First-principles data

With HSE06 (relaxed in HSE06), we obtain for amorphous indium gallium oxide (1:5 In:Ga) with one O replaced by F (remark: a learned potential made the glass; not checked against measurements) a standard deviation over sites of the Fermi level, counted upwards from the conduction band minimum, at which the ion takes two electrons and parts into a neutral O vacancy and a distant ion (charge +1) of 0.22 eV.